Simulation summary

When the reaction Ru(C6H6)(chd)(g) → Ru(s) + 17/2 C(s) + 7/2 CH4(g) (chd: 1,3-cyclohexadiene) is calculated with rev-vdW-DF2 (remark: this method missed its lab check, putting depositions too far uphill), the ΔE_elec of reaction is -5.39 eV, the reaction free energy at 200 °C with each gas at 1 bar is -7.00 eV, the reaction free energy at 300 °C with each gas at 1 bar is -7.30 eV and the reaction free energy at 400 °C with each gas at 1 bar is -7.58 eV.
We ran optB88-vdW//rev-vdW-DF2 on the reaction Ta(N(CH3)2)5(g) + 3/2 [AlH(CH3)2]3(g) → Al3Ta(s) + 3/2 Al(CH3)3(g) + 5 CH3NCH2(g) + 5/2 H2(g) + 9/2 CH4(g) (remark: this method missed its lab check, putting depositions too far uphill) and found that its ΔE_elec of reaction is 5.45 eV, its reaction free energy at 200 °C with each gas at 1 bar is -2.43 eV, its reaction free energy at 300 °C with each gas at 1 bar is -3.92 eV and its reaction free energy at 400 °C with each gas at 1 bar is -5.40 eV.
When the reaction Ir(CH2CHCH2)3(g) + 6 HCHO(g) → Ir(s) + 9/2 C2H4(g) + 6 CO(g) + 9/2 H2(g) is calculated with rev-vdW-DF2 (remark: this method missed its lab check, putting depositions too far uphill), the ΔE_elec of reaction is 2.32 eV, the reaction free energy at 200 °C with each gas at 1 bar is -4.06 eV, the reaction free energy at 300 °C with each gas at 1 bar is -5.18 eV and the reaction free energy at 400 °C with each gas at 1 bar is -6.31 eV.
We ran RPBE//rev-vdW-DF2 on the reaction Ru(CH2CHCHCH2)(PhEt)(g) + 16 CH3CH2OH(g) → Ru(s) + 16 CH3CHO(g) + 12 CH4(g) (PhEt: ethylbenzene) (remark: this method missed its lab check, putting depositions too far uphill) and found that its ΔE_elec of reaction is -2.25 eV, its reaction free energy at 200 °C with each gas at 1 bar is -12.32 eV, its reaction free energy at 300 °C with each gas at 1 bar is -14.01 eV and its reaction free energy at 400 °C with each gas at 1 bar is -15.70 eV.
When the reaction 3 Al(CH3CH(CH2)CH3)3(g) + Sc(N(CH3)2)3(g) → Al3Sc(s) + 9/2 CH3CH(CH3)CH3(g) + 9/2 CH3C(CH2)CH3(g) + 3 CH3NCH2(g) + 3/2 H2(g) is calculated with RPBE//rev-vdW-DF2 (remark: this method missed its lab check, putting depositions too far uphill), the ΔE_elec of reaction is 0.52 eV, the reaction free energy at 200 °C with each gas at 1 bar is -6.73 eV, the reaction free energy at 300 °C with each gas at 1 bar is -8.10 eV and the reaction free energy at 400 °C with each gas at 1 bar is -9.44 eV.
When the reaction Ni(acac)2(g) + 3 H2(g) + 2 SiH4(g) → NiSi2(s) + 5 C2H4(g) + 4 H2O(g) (acac: acetylacetonate) is calculated with r2SCAN+rVV10//rev-vdW-DF2 (remark: this method missed its lab check, putting depositions too far uphill), the ΔE_elec of reaction is -0.77 eV, the reaction free energy at 200 °C with each gas at 1 bar is -2.72 eV, the reaction free energy at 300 °C with each gas at 1 bar is -3.27 eV and the reaction free energy at 400 °C with each gas at 1 bar is -3.80 eV.
We ran r2SCAN+rVV10//rev-vdW-DF2 on the overall reaction MoF6(g) + (3/4) Si2H6(g) → Mo(s) + (3/2) SiF4(g) + (9/4) H2(g) (remark: this method missed its lab check, putting depositions too far uphill) and found that its ΔE_elec of reaction is -6.85 eV, its reaction free energy at 200 °C with each gas at 1 bar is -7.89 eV, its reaction free energy at 300 °C with each gas at 1 bar is -8.09 eV and its reaction free energy at 400 °C with each gas at 1 bar is -8.30 eV.
We ran optB88-vdW//rev-vdW-DF2 on the reaction Rh(acac)(CO)2(g) + 3/2 Al(CH3)3(g) → Rh(s) + 3/2 Al(acac)(CH3)2(g) + 1/8 Hacac(g) + 3/8 CO2(g) (Hacac: acetylacetone (enol), acac: acetylacetonate) (remark: this method missed its lab check, putting depositions too far uphill) and found that its ΔE_elec of reaction is -4.27 eV, its reaction free energy at 200 °C with each gas at 1 bar is -3.35 eV, its reaction free energy at 300 °C with each gas at 1 bar is -3.19 eV and its reaction free energy at 400 °C with each gas at 1 bar is -3.03 eV.
When the reaction 37/4 RhSi(s) + [RhCl(CO)2]2(g) → 9/4 Rh5Si3(s) + 2 SiO2(s) + 4 C(s) + 1/2 SiCl4(g) is calculated with r2SCAN+rVV10//rev-vdW-DF2 (remark: this method missed its lab check, putting depositions too far uphill), the ΔE_elec of reaction is -12.41 eV, the reaction free energy at 200 °C with each gas at 1 bar is -11.25 eV, the reaction free energy at 300 °C with each gas at 1 bar is -11.03 eV and the reaction free energy at 400 °C with each gas at 1 bar is -10.80 eV.
We ran optB88-vdW//rev-vdW-DF2 on the reaction 14/3 RhAl(s) + [RhCl(PF3)2]2(g) → 4 AlF3(s) + 28/9 Rh2P(s) + 4/9 RhP2(s) + 1/3 [AlCl3]2(g) (remark: this method missed its lab check, putting depositions too far uphill) and found that its ΔE_elec of reaction is -20.74 eV, its reaction free energy at 200 °C with each gas at 1 bar is -19.33 eV, its reaction free energy at 300 °C with each gas at 1 bar is -19.03 eV and its reaction free energy at 400 °C with each gas at 1 bar is -18.74 eV.
When the reaction Co(CH2CHCH2)(CO)3(g) + Al(C2H5)3(g) → CoAl(s) + 9/2 C2H4(g) + 3 CO(g) + H2(g) is calculated with rev-vdW-DF2 (remark: this method missed its lab check, putting depositions too far uphill), the ΔE_elec of reaction is 4.18 eV, the reaction free energy at 200 °C with each gas at 1 bar is -0.57 eV, the reaction free energy at 300 °C with each gas at 1 bar is -1.45 eV and the reaction free energy at 400 °C with each gas at 1 bar is -2.31 eV.
We ran rev-vdW-DF2 on the reaction NbCl5(g) + 13/2 SiH2I2(g) → NbSi2(s) + 5/4 SiCl4(g) + 13/4 SiI4(g) + 13/2 H2(g) (remark: this method missed its lab check, putting depositions too far uphill) and found that its ΔE_elec of reaction is -2.43 eV, its reaction free energy at 200 °C with each gas at 1 bar is -3.62 eV, its reaction free energy at 300 °C with each gas at 1 bar is -3.83 eV and its reaction free energy at 400 °C with each gas at 1 bar is -4.05 eV.
When the reaction Ti(C6H6)2(g) + 2 Al(CH3)2Cl(g) + 39/2 H2(g) → TiAl(s) + Al(CH3)Cl2(g) + 15 CH4(g) is calculated with optB88-vdW//rev-vdW-DF2 (remark: this method missed its lab check, putting depositions too far uphill), the ΔE_elec of reaction is -14.99 eV, the reaction free energy at 200 °C with each gas at 1 bar is -8.64 eV, the reaction free energy at 300 °C with each gas at 1 bar is -7.94 eV and the reaction free energy at 400 °C with each gas at 1 bar is -7.18 eV.
We ran RPBE//rev-vdW-DF2 on the reaction MoOCl4(g) + 6 Si2Cl6(g) + H2(g) → MoSi2(s) + 10 SiCl4(g) + H2O(g) (remark: this method missed its lab check, putting depositions too far uphill) and found that its ΔE_elec of reaction is -4.15 eV, its reaction free energy at 200 °C with each gas at 1 bar is -5.55 eV, its reaction free energy at 300 °C with each gas at 1 bar is -5.83 eV and its reaction free energy at 400 °C with each gas at 1 bar is -6.10 eV.
When the reaction 5 TaF5(g) + 7/2 H2(g) + 6 NH3(g) → Ta5N6(s) + 25 HF(g) is calculated with optB88-vdW//rev-vdW-DF2 (remark: this method missed its lab check, putting depositions too far uphill), the ΔE_elec of reaction is 19.00 eV, the reaction free energy at 200 °C with each gas at 1 bar is 12.78 eV, the reaction free energy at 300 °C with each gas at 1 bar is 11.54 eV and the reaction free energy at 400 °C with each gas at 1 bar is 10.28 eV.
We ran optB88-vdW//rev-vdW-DF2 on the reaction Co(CO)3(NO)(g) + 4 SiH2I2(g) → CoSi2(s) + 2 SiI4(g) + 3 CO(g) + 4 H2(g) + NO(g) (remark: this method missed its lab check, putting depositions too far uphill) and found that its ΔE_elec of reaction is 2.28 eV, its reaction free energy at 200 °C with each gas at 1 bar is -0.61 eV, its reaction free energy at 300 °C with each gas at 1 bar is -1.14 eV and its reaction free energy at 400 °C with each gas at 1 bar is -1.68 eV.
When the reaction TaCp(CO)4(g) + 2 SiH3N(CH3)2(g) → TaSi2(s) + 2 CH3NCH2(g) + 5/3 CH3CCH(g) + 4 CO(g) + 19/6 H2(g) is calculated with RPBE//rev-vdW-DF2 (remark: this method missed its lab check, putting depositions too far uphill), the ΔE_elec of reaction is 6.17 eV, the reaction free energy at 200 °C with each gas at 1 bar is 0.27 eV, the reaction free energy at 300 °C with each gas at 1 bar is -0.82 eV and the reaction free energy at 400 °C with each gas at 1 bar is -1.91 eV.
We ran rev-vdW-DF2 on the reaction 2 Al(CH3CH(CH2)CH3)3(g) + 1/2 [RhCl(CO)2]2(g) → RhAl(s) + Al(CH3CH(CH2)CH3)2Cl(g) + 4 CH3C(CH2)CH3(g) + 2 CO(g) + 2 H2(g) (remark: this method missed its lab check, putting depositions too far uphill) and found that its ΔE_elec of reaction is 1.03 eV, its reaction free energy at 200 °C with each gas at 1 bar is -4.19 eV, its reaction free energy at 300 °C with each gas at 1 bar is -5.13 eV and its reaction free energy at 400 °C with each gas at 1 bar is -6.07 eV.
We ran optB88-vdW//rev-vdW-DF2 on the reaction 2 Ru(Me-amd)2(CO)2(g) + 3 SiH4(g) → Ru2Si3(s) + 6 C2H4(g) + 4 HCN(g) + 4 CO(g) + 4 H2(g) + 4 NH3(g) (Me-amd: N,N'-dimethylacetamidinate) (remark: this method missed its lab check, putting depositions too far uphill) and found that its ΔE_elec of reaction is 8.34 eV, its reaction free energy at 200 °C with each gas at 1 bar is -4.18 eV, its reaction free energy at 300 °C with each gas at 1 bar is -6.58 eV and its reaction free energy at 400 °C with each gas at 1 bar is -8.97 eV.
We ran r2SCAN+rVV10//rev-vdW-DF2 on the reaction Pt(CH3)3Cp(g) + SiH2I2(g) → PtSi(s) + CpH(g) + 3/2 C2H4(g) + H2(g) + 2 HI(g) (remark: this method missed its lab check, putting depositions too far uphill) and found that its ΔE_elec of reaction is 0.28 eV, its reaction free energy at 200 °C with each gas at 1 bar is -2.15 eV, its reaction free energy at 300 °C with each gas at 1 bar is -2.58 eV and its reaction free energy at 400 °C with each gas at 1 bar is -3.00 eV.
We ran RPBE//rev-vdW-DF2 on the reaction 1/2 [CoCl2]2(g) + 2 AlI3(g) → Co(s) + 2 AlClI2(g) + I2(g) (remark: this method missed its lab check, putting depositions too far uphill) and found that its ΔE_elec of reaction is -0.45 eV, its reaction free energy at 200 °C with each gas at 1 bar is -0.66 eV, its reaction free energy at 300 °C with each gas at 1 bar is -0.70 eV and its reaction free energy at 400 °C with each gas at 1 bar is -0.74 eV.
We ran r2SCAN+rVV10//rev-vdW-DF2 on the reaction 13 Al(C2H5)3(g) + 3 TiF4(g) → Ti3Al(s) + 12 Al(C2H5)2F(g) + 15/2 C2H4(g) + 15/2 C2H6(g) (remark: this method missed its lab check, putting depositions too far uphill) and found that its ΔE_elec of reaction is 0.63 eV, its reaction free energy at 200 °C with each gas at 1 bar is -6.83 eV, its reaction free energy at 300 °C with each gas at 1 bar is -8.33 eV and its reaction free energy at 400 °C with each gas at 1 bar is -9.78 eV.
We ran RPBE//rev-vdW-DF2 on the reaction 3 Ir(CH2CHCH2)(CO)3(g) + 5 SiH3CH3(g) → Ir3Si5(s) + 3 CH3CHCH2(g) + 5/2 C2H4(g) + 9 CO(g) + 17/2 H2(g) (remark: this method missed its lab check, putting depositions too far uphill) and found that its ΔE_elec of reaction is 3.43 eV, its reaction free energy at 200 °C with each gas at 1 bar is -6.51 eV, its reaction free energy at 300 °C with each gas at 1 bar is -8.36 eV and its reaction free energy at 400 °C with each gas at 1 bar is -10.21 eV.
When the reaction Cu(dmap)2(g) → Cu(s) + 3 C(s) + CO2(g) + N2(g) + 6 CH4(g) (dmap: 1-dimethylamino-2-propoxide) is calculated with optB88-vdW//rev-vdW-DF2 (remark: this method missed its lab check, putting depositions too far uphill), the ΔE_elec of reaction is -3.98 eV, the reaction free energy at 200 °C with each gas at 1 bar is -9.49 eV, the reaction free energy at 300 °C with each gas at 1 bar is -10.50 eV and the reaction free energy at 400 °C with each gas at 1 bar is -11.51 eV.
We ran r2SCAN+rVV10//rev-vdW-DF2 on the reaction Rh(EtCp)(chd)(g) → Rh(s) + 35/4 C(s) + 17/4 CH4(g) (chd: 1,3-cyclohexadiene) (remark: this method missed its lab check, putting depositions too far uphill) and found that its ΔE_elec of reaction is -5.25 eV, its reaction free energy at 200 °C with each gas at 1 bar is -7.40 eV, its reaction free energy at 300 °C with each gas at 1 bar is -7.79 eV and its reaction free energy at 400 °C with each gas at 1 bar is -8.17 eV.
We ran optB88-vdW//rev-vdW-DF2 on the reaction Ti(N(CH3)2)3Cp(g) + 2 SiCl4(g) + 5 H2(g) → TiSi2(s) + 3 CH3NCH2(g) + 5/2 C2H4(g) + 8 HCl(g) (remark: this method missed its lab check, putting depositions too far uphill) and found that its ΔE_elec of reaction is 10.71 eV, its reaction free energy at 200 °C with each gas at 1 bar is 6.02 eV, its reaction free energy at 300 °C with each gas at 1 bar is 5.08 eV and its reaction free energy at 400 °C with each gas at 1 bar is 4.15 eV.